Relaxed structures from a DFT study of the reaction SiH2Cl* → SiH2* + Cl* (decomposition of an adsorbed fragment; the group's Cl moves to a surface Ge atom that is three or more bonds from its site, and its Si atom bonds to a surface Ge atom that is two bonds from its site) at the two atoms of one dimer (Ge-SiH2Cl and Ge-Cl) on otherwise clean Ge(001)-2×1, strained by −1.5% in its plane

They can include metastable forms and reference structures, such as a clean host or a free molecule. Learned potentials proposed many of the starting structures, and made any amorphous part.

A slab (Cl2Ge112H36Si), relaxed in r2SCAN+rVV10 with the first 64 atoms held:
151
Lattice="15.761 0 0 0 15.761 0 0 0 25" pbc="T T F"
H 1.97 0.81 6
H 5.91 0.81 6
H 9.851 0.81 6
H 13.791 0.81 6
H 1.97 3.13 6
H 5.91 3.13 6
H 9.851 3.13 6
H 13.791 3.13 6
H 1.97 4.751 6
H 5.91 4.751 6
H 9.851 4.751 6
H 13.791 4.751 6
H 1.97 7.07 6
H 5.91 7.07 6
H 9.851 7.07 6
H 13.791 7.07 6
H 1.97 8.691 6
H 5.91 8.691 6
H 9.851 8.691 6
H 13.791 8.691 6
H 1.97 11.01 6
H 5.91 11.01 6
H 9.851 11.01 6
H 13.791 11.01 6
H 1.97 12.631 6
H 5.91 12.631 6
H 9.851 12.631 6
H 13.791 12.631 6
H 1.97 14.951 6
H 5.91 14.951 6
H 9.851 14.951 6
H 13.791 14.951 6
Ge 1.97 1.97 7.013
Ge 5.91 1.97 7.013
Ge 9.851 1.97 7.013
Ge 13.791 1.97 7.013
Ge 1.97 5.91 7.013
Ge 5.91 5.91 7.013
Ge 9.851 5.91 7.013
Ge 13.791 5.91 7.013
Ge 1.97 9.851 7.013
Ge 5.91 9.851 7.013
Ge 9.851 9.851 7.013
Ge 13.791 9.851 7.013
Ge 1.97 13.791 7.013
Ge 5.91 13.791 7.013
Ge 9.851 13.791 7.013
Ge 13.791 13.791 7.013
Ge 0 1.97 8.442
Ge 3.94 1.97 8.442
Ge 7.88 1.97 8.442
Ge 11.821 1.97 8.442
Ge 0 5.91 8.442
Ge 3.94 5.91 8.442
Ge 7.88 5.91 8.442
Ge 11.821 5.91 8.442
Ge 0 9.851 8.442
Ge 3.94 9.851 8.442
Ge 7.88 9.851 8.442
Ge 11.821 9.851 8.442
Ge 0 13.791 8.442
Ge 3.94 13.791 8.442
Ge 7.88 13.791 8.442
Ge 11.821 13.791 8.442
Ge 11.892 3.925 9.849
Ge 11.866 7.895 9.843
Ge 3.965 0.004 9.877
Ge 7.827 0.002 9.881
Ge 11.814 0.007 9.878
Ge 15.702 0.001 9.869
Ge 3.992 3.931 9.859
Ge 7.862 3.934 9.856
Ge 15.755 3.938 9.866
Ge 3.954 7.887 9.857
Ge 7.838 7.885 9.862
Ge 15.719 7.883 9.865
Ge 3.997 11.819 9.877
Ge 7.856 11.82 9.871
Ge 11.842 11.813 9.888
Ge 15.734 11.821 9.873
Ge 1.944 0 11.21
Ge 2 3.944 11.215
Ge 9.889 3.894 11.165
Ge 1.954 7.882 11.216
Ge 9.866 7.922 11.165
Ge 1.987 11.824 11.213
Ge 9.814 0.021 11.258
Ge 9.836 11.795 11.257
Ge 5.894 0.012 11.41
Ge 13.754 0.004 11.376
Ge 5.925 3.913 11.36
Ge 13.822 3.935 11.37
Ge 5.883 7.895 11.355
Ge 13.782 7.888 11.368
Ge 5.939 11.822 11.402
Ge 13.793 11.814 11.387
Ge 9.969 5.909 12.43
Ge 1.957 1.97 12.617
Ge 2.002 5.914 12.627
Ge 1.959 9.854 12.621
Ge 1.963 13.794 12.623
Ge 9.8 13.792 12.624
Ge 9.77 2.001 12.675
Ge 9.799 9.812 12.667
Ge 5.894 5.906 12.768
Ge 13.845 5.91 12.822
Ge 13.794 13.796 12.848
Ge 5.927 1.985 12.906
Ge 13.789 1.972 12.856
Ge 5.895 9.834 12.872
Ge 13.788 9.844 12.866
Ge 5.908 13.798 12.877
Ge 8.062 5.9 13.843
Ge 11.755 5.887 14.079
Ge 0.071 1.832 14.228
Ge 11.717 2.027 14.199
Ge 3.849 2.102 14.216
Ge 3.906 5.775 14.225
Ge 0.103 6.04 14.217
Ge 0.072 9.703 14.231
Ge 11.705 9.856 14.187
Ge 3.849 9.985 14.221
Ge 3.855 13.655 14.226
Ge 11.723 13.763 14.18
Ge 0.07 13.919 14.225
Ge 7.963 13.92 14.23
Ge 7.923 9.753 14.28
Ge 7.951 1.949 14.353
Ge 0.99 3.935 15.023
Ge 2.973 7.871 15.021
Ge 0.974 11.812 15.024
Ge 2.948 15.759 15.026
Ge 10.721 0.014 15.101
Ge 11.038 4.014 15.44
Ge 11.043 7.821 15.363
Ge 8.558 11.841 15.408
Ge 8.548 4.139 15.461
Ge 8.552 7.645 15.477
Ge 11.058 11.812 15.48
Ge 8.358 0.004 15.91
Ge 3.372 3.936 15.861
Ge 0.589 7.867 15.874
Ge 3.354 11.819 15.872
Ge 0.567 15.755 15.868
H 11.656 4.041 16.845
H 11.609 11.836 16.911
H 6.353 5.904 17.029
Si 7.844 5.89 17.024
Cl 11.868 7.718 17.393
Cl 7.805 11.853 17.463
H 8.33 5.899 18.431

A slab (Cl2Ge112H34Si), relaxed in r2SCAN+rVV10 with the first 64 atoms held:
149
Lattice="15.761 0 0 0 15.761 0 0 0 25" pbc="T T F"
H 1.97 0.81 6
H 5.91 0.81 6
H 9.851 0.81 6
H 13.791 0.81 6
H 1.97 3.13 6
H 5.91 3.13 6
H 9.851 3.13 6
H 13.791 3.13 6
H 1.97 4.751 6
H 5.91 4.751 6
H 9.851 4.751 6
H 13.791 4.751 6
H 1.97 7.07 6
H 5.91 7.07 6
H 9.851 7.07 6
H 13.791 7.07 6
H 1.97 8.691 6
H 5.91 8.691 6
H 9.851 8.691 6
H 13.791 8.691 6
H 1.97 11.01 6
H 5.91 11.01 6
H 9.851 11.01 6
H 13.791 11.01 6
H 1.97 12.631 6
H 5.91 12.631 6
H 9.851 12.631 6
H 13.791 12.631 6
H 1.97 14.951 6
H 5.91 14.951 6
H 9.851 14.951 6
H 13.791 14.951 6
Ge 1.97 1.97 7.013
Ge 5.91 1.97 7.013
Ge 9.851 1.97 7.013
Ge 13.791 1.97 7.013
Ge 1.97 5.91 7.013
Ge 5.91 5.91 7.013
Ge 9.851 5.91 7.013
Ge 13.791 5.91 7.013
Ge 1.97 9.851 7.013
Ge 5.91 9.851 7.013
Ge 9.851 9.851 7.013
Ge 13.791 9.851 7.013
Ge 1.97 13.791 7.013
Ge 5.91 13.791 7.013
Ge 9.851 13.791 7.013
Ge 13.791 13.791 7.013
Ge 0 1.97 8.442
Ge 3.94 1.97 8.442
Ge 7.88 1.97 8.442
Ge 11.821 1.97 8.442
Ge 0 5.91 8.442
Ge 3.94 5.91 8.442
Ge 7.88 5.91 8.442
Ge 11.821 5.91 8.442
Ge 0 9.851 8.442
Ge 3.94 9.851 8.442
Ge 7.88 9.851 8.442
Ge 11.821 9.851 8.442
Ge 0 13.791 8.442
Ge 3.94 13.791 8.442
Ge 7.88 13.791 8.442
Ge 11.821 13.791 8.442
Ge 11.893 3.925 9.85
Ge 11.864 7.895 9.844
Ge 3.965 0.004 9.876
Ge 7.83 0.002 9.882
Ge 11.811 0.007 9.881
Ge 15.703 0.001 9.868
Ge 3.992 3.931 9.859
Ge 7.862 3.934 9.859
Ge 15.755 3.938 9.864
Ge 3.951 7.887 9.855
Ge 7.837 7.885 9.864
Ge 15.719 7.883 9.864
Ge 3.997 11.819 9.877
Ge 7.855 11.82 9.872
Ge 11.843 11.813 9.888
Ge 15.734 11.821 9.871
Ge 1.945 0 11.209
Ge 2 3.945 11.214
Ge 9.891 3.891 11.168
Ge 1.953 7.882 11.215
Ge 9.867 7.925 11.172
Ge 1.987 11.825 11.213
Ge 9.815 0.026 11.268
Ge 9.837 11.8 11.258
Ge 5.892 0.012 11.407
Ge 13.755 0.003 11.373
Ge 5.924 3.912 11.361
Ge 13.824 3.934 11.368
Ge 5.877 7.896 11.35
Ge 13.782 7.886 11.366
Ge 5.938 11.822 11.404
Ge 13.796 11.814 11.386
Ge 9.965 5.904 12.433
Ge 1.957 1.971 12.615
Ge 1.999 5.914 12.627
Ge 1.956 9.855 12.62
Ge 1.963 13.794 12.622
Ge 9.791 13.788 12.637
Ge 9.761 2.013 12.694
Ge 9.787 9.825 12.674
Ge 5.887 5.909 12.764
Ge 13.844 5.908 12.82
Ge 13.797 13.795 12.846
Ge 5.923 1.982 12.906
Ge 13.794 1.971 12.853
Ge 5.889 9.831 12.871
Ge 13.789 9.843 12.862
Ge 5.904 13.799 12.877
Ge 8.051 5.907 13.84
Ge 11.762 5.869 14.085
Ge 0.072 1.829 14.226
Ge 11.733 2.031 14.208
Ge 3.845 2.1 14.214
Ge 3.903 5.773 14.225
Ge 0.1 6.039 14.216
Ge 0.07 9.7 14.23
Ge 11.713 9.86 14.189
Ge 3.843 9.982 14.219
Ge 3.853 13.652 14.227
Ge 11.736 13.742 14.188
Ge 0.071 13.918 14.223
Ge 7.95 13.931 14.237
Ge 7.91 9.748 14.289
Ge 7.936 1.943 14.365
Ge 0.987 3.933 15.023
Ge 2.969 7.868 15.021
Ge 0.971 11.809 15.022
Ge 2.946 15.756 15.025
Ge 10.739 0.006 15.079
Ge 11.049 7.815 15.349
Ge 8.538 11.844 15.409
Ge 11.036 4.006 15.47
Ge 8.523 4.142 15.459
Ge 8.558 7.644 15.479
Ge 11.061 11.805 15.52
Ge 8.38 0.002 15.918
Ge 3.37 3.934 15.861
Ge 0.585 7.864 15.873
Ge 3.351 11.815 15.872
Ge 0.566 15.753 15.868
H 6.341 5.928 17.026
Si 7.831 5.894 17.024
Cl 11.885 7.726 17.374
Cl 7.751 11.853 17.451
H 8.318 5.9 18.43

A slab (Cl2Ge112H34Si), relaxed in r2SCAN+rVV10 with the first 64 atoms held:
149
Lattice="15.761 0 0 0 15.761 0 0 0 25" pbc="T T F"
H 1.97 0.81 6
H 5.91 0.81 6
H 9.851 0.81 6
H 13.791 0.81 6
H 1.97 3.13 6
H 5.91 3.13 6
H 9.851 3.13 6
H 13.791 3.13 6
H 1.97 4.751 6
H 5.91 4.751 6
H 9.851 4.751 6
H 13.791 4.751 6
H 1.97 7.07 6
H 5.91 7.07 6
H 9.851 7.07 6
H 13.791 7.07 6
H 1.97 8.691 6
H 5.91 8.691 6
H 9.851 8.691 6
H 13.791 8.691 6
H 1.97 11.01 6
H 5.91 11.01 6
H 9.851 11.01 6
H 13.791 11.01 6
H 1.97 12.631 6
H 5.91 12.631 6
H 9.851 12.631 6
H 13.791 12.631 6
H 1.97 14.951 6
H 5.91 14.951 6
H 9.851 14.951 6
H 13.791 14.951 6
Ge 1.97 1.97 7.013
Ge 5.91 1.97 7.013
Ge 9.851 1.97 7.013
Ge 13.791 1.97 7.013
Ge 1.97 5.91 7.013
Ge 5.91 5.91 7.013
Ge 9.851 5.91 7.013
Ge 13.791 5.91 7.013
Ge 1.97 9.851 7.013
Ge 5.91 9.851 7.013
Ge 9.851 9.851 7.013
Ge 13.791 9.851 7.013
Ge 1.97 13.791 7.013
Ge 5.91 13.791 7.013
Ge 9.851 13.791 7.013
Ge 13.791 13.791 7.013
Ge 0 1.97 8.442
Ge 3.94 1.97 8.442
Ge 7.88 1.97 8.442
Ge 11.821 1.97 8.442
Ge 0 5.91 8.442
Ge 3.94 5.91 8.442
Ge 7.88 5.91 8.442
Ge 11.821 5.91 8.442
Ge 0 9.851 8.442
Ge 3.94 9.851 8.442
Ge 7.88 9.851 8.442
Ge 11.821 9.851 8.442
Ge 0 13.791 8.442
Ge 3.94 13.791 8.442
Ge 7.88 13.791 8.442
Ge 11.821 13.791 8.442
Ge 3.955 0 9.869
Ge 7.823 0.001 9.874
Ge 11.827 0.001 9.874
Ge 15.696 0 9.87
Ge 3.995 3.937 9.863
Ge 7.868 3.937 9.859
Ge 11.886 3.936 9.866
Ge 15.746 3.94 9.866
Ge 3.95 7.881 9.864
Ge 7.837 7.881 9.867
Ge 11.849 7.884 9.861
Ge 15.7 7.881 9.872
Ge 3.994 11.822 9.867
Ge 7.866 11.823 9.862
Ge 11.878 11.821 9.872
Ge 15.743 11.821 9.866
Ge 9.817 0.01 11.233
Ge 1.997 3.941 11.21
Ge 9.877 3.935 11.195
Ge 1.944 7.88 11.213
Ge 9.845 7.889 11.203
Ge 1.993 11.82 11.21
Ge 9.868 11.822 11.21
Ge 1.941 15.759 11.208
Ge 5.883 -0.001 11.388
Ge 13.756 0.002 11.387
Ge 5.937 3.925 11.365
Ge 13.824 3.94 11.384
Ge 5.888 7.882 11.364
Ge 13.764 7.879 11.392
Ge 5.938 11.828 11.373
Ge 13.819 11.818 11.386
Ge 1.971 1.969 12.613
Ge 9.846 1.991 12.64
Ge 1.978 5.91 12.622
Ge 9.917 5.904 12.567
Ge 1.967 9.852 12.618
Ge 9.884 9.857 12.607
Ge 1.969 13.79 12.618
Ge 9.856 13.786 12.627
Ge 5.887 5.902 12.813
Ge 5.885 9.853 12.834
Ge 5.914 1.971 12.863
Ge 13.787 1.972 12.862
Ge 13.79 5.903 12.863
Ge 13.783 9.855 12.867
Ge 5.91 13.787 12.86
Ge 13.791 13.79 12.856
Ge 7.983 5.925 14.069
Ge 0.08 1.836 14.214
Ge 7.952 1.839 14.246
Ge 3.863 2.104 14.214
Ge 11.745 2.124 14.234
Ge 3.874 5.774 14.223
Ge 11.732 5.765 14.2
Ge 0.08 6.042 14.218
Ge 0.075 9.712 14.22
Ge 7.952 9.833 14.161
Ge 3.858 9.986 14.22
Ge 11.723 9.98 14.211
Ge 3.862 13.655 14.218
Ge 11.75 13.659 14.229
Ge 0.077 13.922 14.218
Ge 7.958 13.932 14.226
Ge 2.96 0 15.017
Ge 10.843 0.01 15.016
Ge 0.99 3.939 15.017
Ge 2.964 7.878 15.019
Ge 0.979 11.816 15.021
Ge 8.892 3.92 15.088
Ge 8.918 11.87 15.063
Ge 11.154 7.867 15.313
Ge 8.655 7.85 15.401
Ge 0.581 -0.001 15.857
Ge 8.467 -0.001 15.865
Ge 3.373 3.935 15.863
Ge 11.287 3.963 15.898
Ge 0.584 7.876 15.865
Ge 3.361 11.823 15.863
Ge 11.297 11.811 15.882
Cl 11.806 7.854 17.413
Si 7.721 7.451 17.542
H 6.258 7.698 17.539
Cl 7.987 5.429 17.948
H 8.365 8.203 18.642

A slab (Cl2Ge112H36Si), relaxed in r2SCAN+rVV10 with the first 64 atoms held:
151
Lattice="15.761 0 0 0 15.761 0 0 0 25" pbc="T T F"
H 1.97 0.81 6
H 5.91 0.81 6
H 9.851 0.81 6
H 13.791 0.81 6
H 1.97 3.13 6
H 5.91 3.13 6
H 9.851 3.13 6
H 13.791 3.13 6
H 1.97 4.751 6
H 5.91 4.751 6
H 9.851 4.751 6
H 13.791 4.751 6
H 1.97 7.07 6
H 5.91 7.07 6
H 9.851 7.07 6
H 13.791 7.07 6
H 1.97 8.691 6
H 5.91 8.691 6
H 9.851 8.691 6
H 13.791 8.691 6
H 1.97 11.01 6
H 5.91 11.01 6
H 9.851 11.01 6
H 13.791 11.01 6
H 1.97 12.631 6
H 5.91 12.631 6
H 9.851 12.631 6
H 13.791 12.631 6
H 1.97 14.951 6
H 5.91 14.951 6
H 9.851 14.951 6
H 13.791 14.951 6
Ge 1.97 1.97 7.013
Ge 5.91 1.97 7.013
Ge 9.851 1.97 7.013
Ge 13.791 1.97 7.013
Ge 1.97 5.91 7.013
Ge 5.91 5.91 7.013
Ge 9.851 5.91 7.013
Ge 13.791 5.91 7.013
Ge 1.97 9.851 7.013
Ge 5.91 9.851 7.013
Ge 9.851 9.851 7.013
Ge 13.791 9.851 7.013
Ge 1.97 13.791 7.013
Ge 5.91 13.791 7.013
Ge 9.851 13.791 7.013
Ge 13.791 13.791 7.013
Ge 0 1.97 8.442
Ge 3.94 1.97 8.442
Ge 7.88 1.97 8.442
Ge 11.821 1.97 8.442
Ge 0 5.91 8.442
Ge 3.94 5.91 8.442
Ge 7.88 5.91 8.442
Ge 11.821 5.91 8.442
Ge 0 9.851 8.442
Ge 3.94 9.851 8.442
Ge 7.88 9.851 8.442
Ge 11.821 9.851 8.442
Ge 0 13.791 8.442
Ge 3.94 13.791 8.442
Ge 7.88 13.791 8.442
Ge 11.821 13.791 8.442
Ge 11.889 3.924 9.845
Ge 11.863 7.898 9.847
Ge 3.962 0.003 9.882
Ge 7.824 0.002 9.88
Ge 11.816 0.005 9.883
Ge 15.699 0 9.873
Ge 3.989 3.93 9.859
Ge 7.858 3.934 9.855
Ge 15.755 3.935 9.86
Ge 3.959 7.887 9.857
Ge 7.833 7.885 9.862
Ge 15.726 7.884 9.866
Ge 3.994 11.819 9.876
Ge 7.859 11.822 9.871
Ge 11.847 11.815 9.887
Ge 15.73 11.823 9.868
Ge 1.941 0 11.22
Ge 1.994 3.946 11.212
Ge 9.887 3.9 11.159
Ge 1.962 7.878 11.216
Ge 9.857 7.924 11.169
Ge 1.979 11.818 11.206
Ge 9.809 0.028 11.258
Ge 9.841 11.797 11.256
Ge 5.895 0.014 11.413
Ge 5.924 3.917 11.36
Ge 13.822 3.927 11.357
Ge 5.886 7.891 11.363
Ge 13.787 7.896 11.369
Ge 5.941 11.818 11.396
Ge 13.796 11.819 11.388
Ge 13.756 15.758 11.389
Ge 9.97 5.909 12.432
Ge 1.963 1.977 12.622
Ge 2.037 5.906 12.612
Ge 1.989 9.857 12.602
Ge 1.966 13.784 12.623
Ge 9.842 13.791 12.636
Ge 9.778 2.009 12.668
Ge 9.817 9.822 12.681
Ge 5.889 5.9 12.78
Ge 13.828 5.904 12.8
Ge 5.934 1.988 12.906
Ge 13.791 1.976 12.856
Ge 5.891 9.843 12.875
Ge 13.743 9.853 12.87
Ge 5.909 13.79 12.871
Ge 13.78 13.788 12.87
Ge 8.063 5.891 13.842
Ge 11.757 5.889 14.081
Ge 0.074 1.827 14.233
Ge 11.722 2.02 14.193
Ge 3.86 2.111 14.223
Ge 3.886 5.786 14.215
Ge 0.107 5.925 14.156
Ge 0.07 9.821 14.168
Ge 3.83 9.98 14.201
Ge 11.685 9.956 14.247
Ge 11.733 13.641 14.242
Ge 3.86 13.657 14.229
Ge 0.074 13.925 14.228
Ge 7.955 13.924 14.242
Ge 7.963 1.954 14.344
Ge 7.903 9.735 14.318
Ge 2.956 0.005 15.025
Ge 1.056 3.888 15.061
Ge 8.892 11.835 15.103
Ge 1.041 11.86 15.054
Ge 10.781 15.723 15.06
Ge 3.291 7.884 15.338
Ge 11.081 7.85 15.346
Ge 11.046 4.007 15.443
Ge 0.796 7.873 15.448
Ge 8.558 4.135 15.468
Ge 8.594 7.624 15.478
Ge 8.423 0.016 15.894
Ge 3.434 3.953 15.881
Ge 3.418 11.806 15.879
Ge 11.278 11.805 15.897
Ge 0.574 15.754 15.865
H 11.664 4.037 16.846
H 0.246 7.86 16.877
H 6.339 5.898 16.957
Si 7.826 5.885 17.017
Cl 11.905 7.699 17.378
Cl 3.993 7.927 17.418
H 8.266 5.893 18.439

A slab (Cl2Ge112H34Si), relaxed in r2SCAN+rVV10 with the first 64 atoms held:
149
Lattice="15.761 0 0 0 15.761 0 0 0 25" pbc="T T F"
H 1.97 0.81 6
H 5.91 0.81 6
H 9.851 0.81 6
H 13.791 0.81 6
H 1.97 3.13 6
H 5.91 3.13 6
H 9.851 3.13 6
H 13.791 3.13 6
H 1.97 4.751 6
H 5.91 4.751 6
H 9.851 4.751 6
H 13.791 4.751 6
H 1.97 7.07 6
H 5.91 7.07 6
H 9.851 7.07 6
H 13.791 7.07 6
H 1.97 8.691 6
H 5.91 8.691 6
H 9.851 8.691 6
H 13.791 8.691 6
H 1.97 11.01 6
H 5.91 11.01 6
H 9.851 11.01 6
H 13.791 11.01 6
H 1.97 12.631 6
H 5.91 12.631 6
H 9.851 12.631 6
H 13.791 12.631 6
H 1.97 14.951 6
H 5.91 14.951 6
H 9.851 14.951 6
H 13.791 14.951 6
Ge 1.97 1.97 7.013
Ge 5.91 1.97 7.013
Ge 9.851 1.97 7.013
Ge 13.791 1.97 7.013
Ge 1.97 5.91 7.013
Ge 5.91 5.91 7.013
Ge 9.851 5.91 7.013
Ge 13.791 5.91 7.013
Ge 1.97 9.851 7.013
Ge 5.91 9.851 7.013
Ge 9.851 9.851 7.013
Ge 13.791 9.851 7.013
Ge 1.97 13.791 7.013
Ge 5.91 13.791 7.013
Ge 9.851 13.791 7.013
Ge 13.791 13.791 7.013
Ge 0 1.97 8.442
Ge 3.94 1.97 8.442
Ge 7.88 1.97 8.442
Ge 11.821 1.97 8.442
Ge 0 5.91 8.442
Ge 3.94 5.91 8.442
Ge 7.88 5.91 8.442
Ge 11.821 5.91 8.442
Ge 0 9.851 8.442
Ge 3.94 9.851 8.442
Ge 7.88 9.851 8.442
Ge 11.821 9.851 8.442
Ge 0 13.791 8.442
Ge 3.94 13.791 8.442
Ge 7.88 13.791 8.442
Ge 11.821 13.791 8.442
Ge 11.89 3.924 9.845
Ge 11.861 7.897 9.846
Ge 3.963 0.003 9.88
Ge 7.827 0.003 9.882
Ge 11.814 0.006 9.884
Ge 15.699 0 9.872
Ge 3.988 3.931 9.86
Ge 7.861 3.934 9.856
Ge 15.758 3.937 9.86
Ge 3.956 7.888 9.858
Ge 7.832 7.884 9.863
Ge 15.724 7.884 9.866
Ge 3.992 11.818 9.878
Ge 7.86 11.822 9.869
Ge 11.847 11.815 9.886
Ge 15.73 11.822 9.869
Ge 1.942 -0.001 11.217
Ge 1.993 3.948 11.218
Ge 9.89 3.896 11.162
Ge 1.959 7.88 11.219
Ge 9.858 7.928 11.171
Ge 1.977 11.819 11.211
Ge 9.811 0.029 11.265
Ge 9.841 11.8 11.254
Ge 5.895 0.012 11.412
Ge 5.925 3.914 11.358
Ge 13.824 3.924 11.355
Ge 5.883 7.894 11.363
Ge 13.784 7.899 11.366
Ge 5.943 11.819 11.393
Ge 13.797 11.821 11.387
Ge 13.755 15.754 11.386
Ge 9.971 5.906 12.432
Ge 1.966 1.974 12.621
Ge 2.049 5.915 12.624
Ge 1.997 9.852 12.612
Ge 1.969 13.787 12.624
Ge 9.841 13.79 12.639
Ge 9.768 2.016 12.684
Ge 9.816 9.827 12.68
Ge 5.889 5.899 12.774
Ge 13.828 5.904 12.793
Ge 5.931 1.986 12.905
Ge 13.799 1.972 12.851
Ge 5.894 9.847 12.874
Ge 13.737 9.854 12.867
Ge 5.91 13.789 12.87
Ge 13.78 13.787 12.869
Ge 8.059 5.897 13.838
Ge 11.767 5.879 14.087
Ge 0.077 1.821 14.23
Ge 11.737 2.016 14.196
Ge 3.858 2.111 14.221
Ge 3.901 5.778 14.223
Ge 0.098 5.941 14.162
Ge 0.057 9.811 14.174
Ge 3.84 9.992 14.206
Ge 11.683 9.959 14.245
Ge 11.735 13.636 14.242
Ge 3.861 13.655 14.229
Ge 0.073 13.928 14.225
Ge 7.955 13.923 14.243
Ge 7.905 9.736 14.318
Ge 7.948 1.944 14.358
Ge 2.958 0.003 15.023
Ge 1.042 3.891 15.045
Ge 1.028 11.858 15.045
Ge 8.893 11.834 15.104
Ge 10.788 15.72 15.053
Ge 11.087 7.848 15.339
Ge 3.319 7.887 15.332
Ge 11.049 3.998 15.461
Ge 8.538 4.137 15.463
Ge 8.598 7.623 15.476
Ge 0.795 7.876 15.484
Ge 8.429 0.007 15.902
Ge 3.42 3.946 15.881
Ge 3.404 11.813 15.882
Ge 11.278 11.802 15.9
Ge 0.579 15.753 15.867
H 6.348 5.912 16.996
Si 7.836 5.888 17.023
Cl 11.901 7.71 17.375
Cl 4.068 7.943 17.396
H 8.31 5.89 18.433

A slab (Cl2Ge112H34Si), relaxed in r2SCAN+rVV10 with the first 64 atoms held:
149
Lattice="15.761 0 0 0 15.761 0 0 0 25" pbc="T T F"
H 1.97 0.81 6
H 5.91 0.81 6
H 9.851 0.81 6
H 13.791 0.81 6
H 1.97 3.13 6
H 5.91 3.13 6
H 9.851 3.13 6
H 13.791 3.13 6
H 1.97 4.751 6
H 5.91 4.751 6
H 9.851 4.751 6
H 13.791 4.751 6
H 1.97 7.07 6
H 5.91 7.07 6
H 9.851 7.07 6
H 13.791 7.07 6
H 1.97 8.691 6
H 5.91 8.691 6
H 9.851 8.691 6
H 13.791 8.691 6
H 1.97 11.01 6
H 5.91 11.01 6
H 9.851 11.01 6
H 13.791 11.01 6
H 1.97 12.631 6
H 5.91 12.631 6
H 9.851 12.631 6
H 13.791 12.631 6
H 1.97 14.951 6
H 5.91 14.951 6
H 9.851 14.951 6
H 13.791 14.951 6
Ge 1.97 1.97 7.013
Ge 5.91 1.97 7.013
Ge 9.851 1.97 7.013
Ge 13.791 1.97 7.013
Ge 1.97 5.91 7.013
Ge 5.91 5.91 7.013
Ge 9.851 5.91 7.013
Ge 13.791 5.91 7.013
Ge 1.97 9.851 7.013
Ge 5.91 9.851 7.013
Ge 9.851 9.851 7.013
Ge 13.791 9.851 7.013
Ge 1.97 13.791 7.013
Ge 5.91 13.791 7.013
Ge 9.851 13.791 7.013
Ge 13.791 13.791 7.013
Ge 0 1.97 8.442
Ge 3.94 1.97 8.442
Ge 7.88 1.97 8.442
Ge 11.821 1.97 8.442
Ge 0 5.91 8.442
Ge 3.94 5.91 8.442
Ge 7.88 5.91 8.442
Ge 11.821 5.91 8.442
Ge 0 9.851 8.442
Ge 3.94 9.851 8.442
Ge 7.88 9.851 8.442
Ge 11.821 9.851 8.442
Ge 0 13.791 8.442
Ge 3.94 13.791 8.442
Ge 7.88 13.791 8.442
Ge 11.821 13.791 8.442
Ge 7.861 3.937 9.848
Ge 11.897 3.926 9.848
Ge 11.865 7.893 9.841
Ge 3.963 0.004 9.882
Ge 7.831 0.004 9.885
Ge 11.81 0.008 9.881
Ge 15.694 0 9.876
Ge 3.987 3.934 9.86
Ge 15.753 3.94 9.866
Ge 3.955 7.885 9.863
Ge 7.846 7.885 9.866
Ge 15.712 7.879 9.874
Ge 3.997 11.819 9.881
Ge 7.863 11.82 9.867
Ge 11.848 11.811 9.891
Ge 15.735 11.819 9.876
Ge 9.885 3.893 11.147
Ge 1.997 3.943 11.215
Ge 1.952 7.88 11.219
Ge 9.876 7.926 11.171
Ge 1.989 11.822 11.216
Ge 1.94 15.757 11.213
Ge 9.817 0.025 11.268
Ge 9.838 11.801 11.251
Ge 5.898 0.013 11.414
Ge 13.741 0.003 11.386
Ge 5.927 3.918 11.353
Ge 13.824 3.932 11.373
Ge 5.893 7.898 11.358
Ge 13.767 7.886 11.38
Ge 5.947 11.822 11.399
Ge 13.798 11.811 11.394
Ge 9.978 5.9 12.418
Ge 1.949 1.969 12.615
Ge 1.993 5.91 12.632
Ge 1.959 9.852 12.623
Ge 1.964 13.79 12.631
Ge 9.822 13.79 12.626
Ge 9.775 2.018 12.671
Ge 9.828 9.822 12.663
Ge 5.898 5.906 12.796
Ge 5.927 2 12.917
Ge 13.747 1.969 12.884
Ge 13.802 5.898 12.862
Ge 5.913 9.842 12.892
Ge 13.755 9.838 12.901
Ge 5.927 13.799 12.898
Ge 13.756 13.788 12.877
Ge 8.078 5.9 13.842
Ge 11.71 5.772 14.122
Ge 0.058 1.836 14.218
Ge 3.839 2.103 14.213
Ge 11.685 2.188 14.224
Ge 3.896 5.768 14.234
Ge 0.087 6.042 14.218
Ge 0.068 9.708 14.226
Ge 3.849 9.983 14.221
Ge 11.685 9.965 14.239
Ge 3.862 13.647 14.231
Ge 11.701 13.631 14.23
Ge 0.057 13.919 14.219
Ge 7.993 13.891 14.234
Ge 7.957 2.034 14.344
Ge 7.96 9.78 14.269
Ge 10.742 0.019 15.012
Ge 0.982 3.934 15.028
Ge 2.963 7.872 15.025
Ge 0.975 11.816 15.027
Ge 2.951 15.755 15.028
Ge 11.036 7.82 15.365
Ge 8.73 4.193 15.532
Ge 8.562 7.656 15.523
Ge 8.746 11.844 15.489
Ge 8.421 0.034 15.886
Ge 3.362 3.931 15.874
Ge 11.242 4.034 15.938
Ge 0.583 7.869 15.877
Ge 3.355 11.816 15.883
Ge 0.568 15.756 15.863
Ge 11.258 11.801 15.971
H 6.283 5.909 16.899
Si 7.77 5.89 17.018
Cl 11.881 7.724 17.383
Cl 7.649 11.827 17.396
H 8.139 5.955 18.458
